DFT results

Within DFT-r2SCAN, a single Mg impurity atom in densified SiO2 glass (charge state 0, averaged over the lowest-energy site in each cell) (remark: not checked against measurements; the glass is a bond-switching model) is found to have a formation energy in the Mg-rich limit (bulk Mg reference) of 0.39 eV and a dissolution energy with respect to a free Mg atom of -1.32 eV. One Kr atom in amorphous HfSiO4 (at one cell's lowest site, centred 2.59 Å from the nearest atom of the undisturbed glass, closest contact Kr to O 2.82 Å) was studied in PBE0-D3(BJ) on r2SCAN+rVV10 geometries (remark: not checked against measurements; a learned potential made the glass), where its solution energy (relative to the free gas, negative if bound) equals 0.23 eV. Within RPBE on r2SCAN geometries, the Si(C) defect in Ta2C [P-3m1] (Δμi ≤ 0 and vacancy E_f ≥ 0 as the only bounds on the rich limits, no limits from other compounds) (remark: not checked against measurements) is found to have a heat of solution of bulk silicon at the Ta-rich limit of 1.98 eV and a heat of solution of bulk silicon at the C-rich limit of 3.97 eV. Within PBEsol on r2SCAN geometries, Rb_i in amorphous SiO2 (charge state q = +1, electron chemical potential at midgap, average over the cells' most stable sites) (remark: not checked against measurements; a learned potential made the glass) is found to have a formation energy in the Rb-rich limit (bulk Rb reference) of -2.27 eV and a dissolution energy with respect to a free Rb atom of -3.10 eV. The S–vacancy complex in Mo [Im-3m] (relative to the vacancy-free host, S adjacent to 13 Mo, H2S as S source and H2 as by-product) was studied in RPBE on rescaled r2SCAN geometries (remark: not checked against measurements), where its solution energy without ZPE correction equals 1.66 eV and its E_sol incl. r2SCAN ZPE equals 1.56 eV. Within DFT-r2SCAN, Be_i in amorphous Al2O3 (charge state 0, averaged over the lowest-energy site in each cell) (remark: not checked against measurements; a learned potential made the glass) is found to have a formation energy in the Be-rich limit (bulk Be reference) of 0.74 eV and a dissolution energy with respect to a free Be atom of -3.06 eV. Cu_i in amorphous Sc2O3 (charge state q = -1, electron chemical potential at midgap, average over the cells' most stable sites) was studied in DD-PBE0 on r2SCAN geometries (remark: not checked against measurements; a learned potential made the glass), where its dissolution energy with respect to a free Cu atom equals 0.54 eV. One CH4 molecule in a-Si4O5N2 (most favorable site in one cell, center to nearest glass atom 2.63 Å before insertion, shortest contact after insertion 2.17 Å for H–O) was studied in PBE0-D3(BJ) on r2SCAN+rVV10 geometries (remark: not checked against measurements; a learned potential made the glass), where its solution energy (relative to the free gas, negative if bound) equals 0.08 eV. The Na(Si) defect in WSi2 [I4/mmm] (Δμi ≤ 0 and vacancy E_f ≥ 0 as the only bounds on the rich limits, no limits from other compounds) was studied in PBEsol on r2SCAN geometries (remark: not checked against measurements; may not be converged with the cell's size), where its heat of solution of bulk sodium at the W-rich limit equals 2.93 eV and its heat of solution of bulk sodium at the Si-rich limit equals 3.60 eV. Al on N's site in V2N [P-31m] (the lowest of the inequivalent sites, rich limits set by the pure elements or spontaneous vacancies, ignoring other compounds) was studied in RPBE on r2SCAN geometries (remark: not checked against measurements), where its heat of solution of bulk aluminum at the V-rich limit equals 3.85 eV and its heat of solution of bulk aluminum at the N-rich limit equals 6.39 eV. The Si(Sc) defect in Al3Sc [Pm-3m] (Δμi ≤ 0 and vacancy E_f ≥ 0 as the only bounds on the rich limits, no limits from other compounds) was studied in DFT-r2SCAN (remark: not checked against measurements), where its heat of solution of bulk silicon at the Al-rich limit equals 1.62 eV and its heat of solution of bulk silicon at the Sc-rich limit equals 3.58 eV. Within r2SCAN on r2SCAN+rVV10 geometries, one He atom in amorphous SiO2 (low density) (most favorable site in one cell, center to nearest glass atom 3.17 Å before insertion, shortest contact after insertion 3.17 Å for He–O) (remark: not checked against measurements; the glass is a bond-switching model) is found to have a solution energy (relative to the free gas, negative if bound) of -0.01 eV. Sb_i in amorphous Al2O3 (charge state q = -1, electron chemical potential at midgap, average over the cells' most stable sites) was studied in PBEsol on r2SCAN geometries (remark: not checked against measurements; a learned potential made the glass), where its formation energy in the Sb-rich limit (bulk Sb reference) equals 3.84 eV and its dissolution energy with respect to a free Sb atom equals 0.74 eV. The Cu(Al) defect in NiAl [Pm-3m] was studied in PBEsol on r2SCAN geometries (remark: not checked against measurements), where its defect formation energy of dissolved Cu, chemical potentials fixed by bulk Cu and bulk Al equals 1.15 eV. One Ar atom in borosilicate glass with four B to 15 Si (modelled as Si30B8O72) (at one cell's lowest site, centred 3.3 Å from the nearest atom of the undisturbed glass, closest contact Ar to B 3.33 Å) was studied in PBE0-D3(BJ) on r2SCAN+rVV10 geometries (remark: not checked against measurements; the glass is a bond-switching model), where its solution energy (relative to the free gas, negative if bound) equals -0.24 eV. Within optB86b-vdW on r2SCAN geometries, the Cu(i) defect in Ti2AlN [P63/mmc] (remark: not checked against measurements) is found to have a Cu defect formation energy (reference: elemental bulk Cu) of 1.15 eV. One Xe atom in amorphous SiCN:H with a hydrogen content of 21 at.% (simulation cell Si46N32C26H28) (most favorable site in one cell, center to nearest glass atom 2.35 Å before insertion, shortest contact after insertion 2.47 Å for Xe–H) was studied in rev-vdW-DF2 on r2SCAN+rVV10 geometries (remark: not checked against measurements; the glass is a bond-switching model; bonds of the glass change; counted from a lower form of the glass), where its solution energy (relative to the free gas, negative if bound) equals -0.17 eV. Within RPBE on r2SCAN geometries, an extra B atom in amorphous TiN (relaxed from the largest voids, mean over sites) (remark: not checked against measurements; a learned potential made the glass) is found to have a formation energy in the B-rich limit (bulk B reference) of 0.48 eV. an extra Rh atom in amorphous Ta50C25N25 (relaxed from the largest voids, mean over sites) was studied in DFT-r2SCAN (remark: not checked against measurements; a learned potential made the glass; the glass settled further at some sites), where its formation energy in the Rh-rich limit (bulk Rh reference) equals 0.03 eV. Within PBE0-D3(BJ) on r2SCAN+rVV10 geometries, one HF molecule in hydrogenated amorphous carbon (a-C:H) with 36% H (modelled as C96H54) (at one cell's lowest site, centred 2.38 Å from the nearest atom of the undisturbed glass, closest contact H to C 2.12 Å) (remark: not checked against measurements; the glass is a bond-switching model) is found to have a solution energy (relative to the free gas, negative if bound) of -0.47 eV. Within RPBE on r2SCAN geometries, Mn on Al's site in TiAl3 [I4/mmm] (the lowest of the inequivalent sites, rich limits set by the pure elements or spontaneous vacancies, ignoring other compounds) (remark: not checked against measurements) is found to have a heat of solution of bulk manganese at the Ti-rich limit of 0.31 eV and a heat of solution of bulk manganese at the Al-rich limit of 0.83 eV. an extra Mo atom in hydrogenated amorphous silicon nitride (SiN:H) with 20% H (charge +4, Fermi level at mid-gap, mean over cells' lowest sites) was studied in HSE06 on r2SCAN geometries (remark: not checked against measurements; the glass is a bond-switching model; charge or spin leaves the guest in some cells), where its dissolution energy with respect to a free Mo atom equals 2.44 eV. The Si(i) defect in Ti2N [P42/mnm] was studied in optB86b-vdW on r2SCAN geometries (remark: not checked against measurements; a lower, disordered structure isn't counted; it pushes an atom of N off its site), where its Si defect formation energy (reference: elemental bulk Si) equals 2.92 eV. Within r2SCAN on r2SCAN+rVV10 geometries, one NH3 molecule in hydrogen-free silicon oxycarbide glass with 9 atomic percent carbon (simulated as Si42C10O64) (most favorable site in one cell, center to nearest glass atom 2.42 Å before insertion, shortest contact after insertion 2.03 Å for N–Si) (remark: not checked against measurements; the glass is a bond-switching model; for the intact gas, which may also react with the glass) is found to have a solution energy (relative to the free gas, negative if bound) of -0.57 eV.